DFT results

amorphous In-Zn-O with In:Zn = 1:3, O atom (bonded to 1 In and 3 Zn; 3.36 Å from the defect) at an O vacancy (charge 0; the missing O was bonded to 1 In and 3 Zn; nearest metals Zn at 1.7 Å, Zn at 1.8 Å, In at 2.0 Å, Zn at 2.4 Å and In at 3.3 Å) / r2SCAN meta-GGA (remark: such values missed their lab check; a learned potential made the glass) / ¹⁷O quadrupole coupling C_Q (eQV_zz/h) -2.66 MHz / η (EFG) 0.45
gaseous AsH2, name: arsenic dihydride / ωB97M-V//ωB97X-D3(BJ) / proportion of As 4p character in the extra electron's orbital in the optimised anion structure 98 % / rms radius of the added electron's orbital at the anion equilibrium geometry 1.8 Å